First-principles data

compound, symmetry, system, method, remark, result
Ta₂WV₂C₅, "P3m1, no. 156", -, DFT (PBEsol), -, ΔHf -0.18 eV atom⁻¹
InGaAl₂N₄, "R3̄m, no. 166", -2% uniaxial deformation along [0001], r2SCAN meta-GGA, -, total energy per atom referenced to zero strain 6.781 meV atom⁻¹; uniaxial stress (tension positive) -11.00 GPa
Mn₂IrIn, "F4̄3m, no. 216", -, r²SCAN+rVV10, not the ground state, atomic volume 15.7 Å^3/atom
YHBr₂, "P6₃/mmc, no. 194", biaxially strained by +1.2% in the (0001) plane, PET-MAD-S 1.6+D3(BJ) (machine-learned potential), -, atomic volume 22.4 Å^3/atom